First-principles data

The reaction O-H* + TiCp(OMe)3 → O-Ti(C5H5)(OMe)2* + MeOH (first ligand exchange) on α-cristobalite SiO$_2$(101) surface with 4.9 single silanol groups/nm² (simulation cell of area 1.63 nm²) was studied in HSE06-D3(BJ)//r2SCAN+rVV10 (remark: r2SCAN+rVV10 missed its lab check on barriers), where its energy barrier relative to the adsorbed reactants equals 0.59 eV, its E$_{TS}$ relative to the separated reactants equals -0.80 eV, its E(TS) − E(adsorbed products) equals 0.74 eV and its largest energy rise from any state to any later state along the reaction coordinate, including product desorption equals 0.61 eV.